Computed values

bare Mo(110), surface Mo atom (bonded to 10 Mo, and to N of the adsorbate; 0.2 Å above the adsorbate-free surface's top heavy atom; one of 3 alike) beside intact adsorbed Zr(NMe2)4, coverage 0.89 per nm²
functional: RPBE ΔSCF on r2SCAN+rVV10 geometries
remark: its lab check passed, but had no case like this
core-level Mo 3d5/2 binding energy (from the Fermi level, calibrated to one measured line): 227.80 eV
core-level Mo 3d5/2 binding-energy shift (relative to the substrate's own line): -0.09 eV